DFT (LDA) predicts that WRh$_8$ [I4/mmm, no. 139] has an electronic density of states near the Fermi level (within about 0.2 eV) of 0.990 states/eV per atom.